Simulation summary

H-passivated Si(111) (one H per top-layer Si), one impact of a neutral 25 eV Ar atom, θ = 0°, impact point 0.1 Å from the uppermost Si atom, impact parameter 0.10 Å to an H at +1.5 Å and 0.10 Å to an Si at 0 Å relative to the top, T$_s$ = 0 K, at the instant of maximum projectile force
functional: RPBE on r2SCAN geometries
remark: not checked against measurements; one trajectory, not a mean
potential energy U, with U = 0 for the slab at rest and the projectile infinitely far away: 7.64 eV